Computed values

Task: estimate the PBEsol result for rhombohedral Sr2NH in R-3m.
Answer: formation enthalpy -0.72 eV atom⁻¹

Task: estimate the PBE result for tetragonal SrCa2NSb in P4/mmm.
Answer: formation enthalpy -1.03 eV atom⁻¹

Task: estimate the PBE result for trigonal Nb2TiC3 in P-3m1.
Answer: formation enthalpy -0.73 eV atom⁻¹

Task: estimate the PBEsol result for cubic Ru2P in Fm-3m.
Answer: formation enthalpy -0.34 eV atom⁻¹

Task: estimate the PET-OMAD-S (machine-learned potential) result for tetragonal MgHg2S3 in I-4m2.
Answer: formation enthalpy -0.60 eV atom⁻¹

Task: estimate the PBE result for InAl2NAs2 in I-4m2.
Answer: formation enthalpy -0.31 eV atom⁻¹

Q: What does AM05 give for RuIrGeSi in P4mm?
A: The formation enthalpy is -0.40 eV atom⁻¹.

Q: What does PET-OMat-S (machine-learned potential) give for tetragonal Ba2BeN2 in I4/mmm?
A: The formation enthalpy is -0.71 eV atom⁻¹.

Task: estimate the PBEsol result for Ti3AlC in Pm-3m.
Answer: formation enthalpy -0.64 eV atom⁻¹

Q: What does PBEsol give for hexagonal InAu2Sb in P-6m2?
A: The formation enthalpy is -0.16 eV atom⁻¹.

Q: What does PBEsol give for RuCu2Al in F-43m?
A: The formation enthalpy is -0.14 eV atom⁻¹.

Task: estimate the PBE result for tetragonal YScIn2N4 in P4mm (remark: doubtful: it includes the strain energy of another functional's geometry).
Answer: formation enthalpy -0.91 eV atom⁻¹